Calculated properties

* lithium fluoride LiF, (001) surface, 13.7 Å thick: LDA mean distance to the nearest neighbour 1.942 Å, distance between the film's outermost nuclei 11.76 Å, shortest distance between two atoms 1.917 Å
* WC-type TaC (P-6m2), (11-20) surface, 4.5 Å film: PBEsol mean distance to the nearest neighbour 2.096 Å, distance between the film's outermost nuclei 2.769 Å, shortest distance between two atoms 2.043 Å
* ε-Ti2N(100) surface (P4_2/mnm), 9.9 Å thick: PBE mean distance to the nearest neighbour 2.054 Å, distance between the film's outermost nuclei 8.879 Å, shortest distance between two atoms 1.977 Å
* NaCl-type SnSe(001) surface, 9.0 Å thick: PBE mean distance to the nearest neighbour 2.925 Å, distance between the film's outermost nuclei 5.892 Å, shortest distance between two atoms 2.904 Å
* molybdenum iron boride MoFe2B4 (Immm), (001) surface, 18.8 Å thick: PBEsol mean distance to the nearest neighbour 1.937 Å, distance between the film's outermost nuclei 17.09 Å, shortest distance between two atoms 1.778 Å
* hexagonal ZnS(10-10) surface, 13.3 Å thick: PBE mean distance to the nearest neighbour 2.311 Å, distance between the film's outermost nuclei 11.42 Å, shortest distance between two atoms 2.223 Å
* HfTiSe2Te2 (P2/m), sheet, 2 ML: PBE+D3(BJ) mean distance to the nearest neighbour 2.659 Å, height between the outermost atoms 10.12 Å, mean spacing of the layers 6.365 Å
* europium iron arsenide EuFe2As2 (I4/mmm), (101) surface, 11.0 Å thick: PBEsol mean distance to the nearest neighbour 2.415 Å, distance between the film's outermost nuclei 10.20 Å, shortest distance between two atoms 2.253 Å